Calculated properties

[r²SCAN] Sr3Nb2O8 (space group R-3m, No. 166) (remark: has imaginary modes): high-frequency relative permittivity = 3.43, refr. index = 1.85, birefringence δ = 0.031, normal-incidence reflectance below the band gap = 0.089, electronic part of the polarisability (αel) = 21.8 Å³ per formula unit, highest LO frequency of the IR-active modes = 910 1/cm
[HSE] zinc hexafluorogermanate (space group R-3, No. 148): high-frequency relative permittivity = 2.16, refr. index = 1.47, birefringence δ = 0.009, normal-incidence reflectance below the band gap = 0.036, electronic part of the polarisability (αel) = 6.26 Å³ per formula unit
[HSE] SrAl2SiO6 (space group C2/c, No. 15): high-frequency relative permittivity = 2.63, refr. index = 1.62, birefringence δ = 0.041, normal-incidence reflectance below the band gap = 0.056, electronic part of the polarisability (αel) = 11.0 Å³ per formula unit
[HSE] BaFe2(SeO3)4 (space group P2/c, No. 13): high-frequency relative permittivity = 3.62, refr. index = 1.90, birefringence δ = 0.141, normal-incidence reflectance below the band gap = 0.097, electronic part of the polarisability (αel) = 31.4 Å³ per formula unit
[HSE] strontium indium sulfide (space group Fddd, No. 70): high-frequency relative permittivity = 5.01, refr. index = 2.24, birefringence δ = 0.253, normal-incidence reflectance below the band gap = 0.146, electronic part of the polarisability (αel) = 24.6 Å³ per formula unit
[r²SCAN and PBEsol+U] Ag2Cu2O3 (space group I41/amd, No. 141): high-frequency relative permittivity = 8.70, lattice contribution to the permittivity ε_latt = 1.91, refr. index = 2.95, birefringence δ = 0.088, normal-incidence reflectance below the band gap = 0.244, electronic part of the polarisability (αel) = 15.9 Å³ per formula unit
[r²SCAN+U and HSE06] MgFeGe2O6 (space group C2/c): high-frequency relative permittivity = 3.40, lattice contribution to the permittivity ε_latt = 5.14, refr. index = 1.85, birefringence δ = 0.046, normal-incidence reflectance below the band gap = 0.088, electronic part of the polarisability (αel) = 11.8 Å³ per formula unit
[r²SCAN and r²SCAN+rVV10] GeSbSe (space group C2/m, No. 12): high-frequency relative permittivity = 13.3, lattice contribution to the permittivity ε_latt = 1.74, refr. index = 3.64, birefringence δ = 0.835, normal-incidence reflectance below the band gap = 0.324, electronic part of the polarisability (αel) = 16.3 Å³ per formula unit